Formula; Space group; System; Method; Remark; Result
CuBi2MnO6; C2/m; -; DFT (r2SCAN); not the ground state; lowest optical phonon at the zone centre (negative if imaginary) -37.95 cm⁻¹
trigonal GaZn2Pt2; P-3m1; -; SevenNet-0 (machine-learned potential); -; lowest optical phonon at the zone centre (negative if imaginary) 71.58 cm⁻¹
tetragonal CuPdPtHf; I-4m2; -; PET-OMAD-S (machine-learned potential); -; lowest optical phonon at the zone centre (negative if imaginary) 121.2 cm⁻¹
tetragonal GaMnGe; P4/nmm; uniaxial strain ∥ [100]: -2.4%; hybrid DFT (HSE06); doubtful; lowest optical phonon at the zone centre (negative if imaginary) 79.92 cm⁻¹
NbZr2TiN4; Pmm2; -; PET-OMat-S (machine-learned potential); -; lowest optical phonon at the zone centre (negative if imaginary) 82.23 cm⁻¹
tetragonal NiIr5; P4/mmm; biaxially strained by +1% in the (110) plane; DFT (r2SCAN); -; lowest optical phonon at the zone centre (negative if imaginary) 74.46 cm⁻¹
YAl3N4; R3m; -; DFT (r2SCAN); -; "lowest optical phonon at the zone centre (negative if imaginary) 48.04 cm⁻¹; mean electronic relative permittivity 5.271; long-wavelength refractive index (mean over directions) 2.296; birefringence (extraordinary less ordinary index) -0.132"
tetragonal PtNb2; I4/mcm; biaxially strained by +1.6% in the (001) plane; PET-MAD-S 1.6 (machine-learned potential); -; lowest optical phonon at the zone centre (negative if imaginary) 81.23 cm⁻¹
tetragonal GaIn2P2Sb; I-4m2; at p = 0.5 GPa; DFT-PBEsol; -; "lowest optical phonon at the zone centre (negative if imaginary) 38.34 cm⁻¹; mean lattice thermal conductivity at 300 K 9.713 W/(m K); lattice thermal conductivity across the c axis at 300 K 11.58 W/(m K); mean lattice thermal conductivity at 300 K with a single isotope of each element 9.801 W/(m K)"
Cs2TeCl4Br2; I4/mmm; -; HISS; -; lowest optical phonon at the zone centre (negative if imaginary) 24.12 cm⁻¹
cubic ZrAg3KSe4; P-43m; uniaxial strain ∥ [110]: +1.6%; hybrid DFT (HSE06); -; lowest optical phonon at the zone centre (negative if imaginary) 39.10 cm⁻¹
rhombohedral PbPdF6; R-3; biaxially strained by -2% in the (0001) plane; hybrid DFT (HSE06); doubtful: it relaxed to a cell whose proportions differ from the given one's by over 8%; lowest optical phonon at the zone centre (negative if imaginary) 70.37 cm⁻¹
monoclinic Ga3BN2As2; Cm; -; DFT-PBEsol; -; lowest optical phonon at the zone centre (negative if imaginary) 78.28 cm⁻¹
orthorhombic AlAgZr2; Pmm2; -; DFT-PBEsol; -; lowest optical phonon at the zone centre (negative if imaginary) 78.73 cm⁻¹
trigonal MoTaNb4; P-3m1; -; MACE-MPA-0 (machine-learned potential); -; lowest optical phonon at the zone centre (negative if imaginary) 123.6 cm⁻¹
rhombohedral ordered W0.5Mo0.5O2; R3m; -; vdW-DF-C09; -; lowest optical phonon at the zone centre (negative if imaginary) 36.10 cm⁻¹